Computed values

Ag3Al(100) slab (C2/m, No. 12), 8.0 Å film | DFT-PBEsol | work function 4.38 eV
Ta4NbC5 (I4/m), (001) surface, 4.4 Å film | HSE12s | work function 3.09 eV
Ba2AuCu(110) slab (Fm-3m, No. 225), 11.0 Å film | hybrid DFT (HSE06) | work function 2.22 eV
NbPd, (101) film, about 9 Å thick ({111} on the underlying cubic axes) | HSEsol | work function 4.70 eV